Computed values

crystal; case; theory; remark; energy measured from the polar state [meV per 10-atom cell]
a CuInP2S6-type monolayer of CuInP2S6; at +4% biaxial strain, in a form with no polar shift, on the polar form's lattice; GGA-PBEsol; not checked against measurements; 354.17